Calculations on W3MoSe2Te6 in Pm with r²SCAN+D3(BJ) yield a formation energy of -0.2 eV per atom.

With MACE-MPA-0 (machine-learned potential), we obtain for ordered Sn0.5Ge0.5OS in Cmmm, #65 a formation energy of -0.8 eV per atom.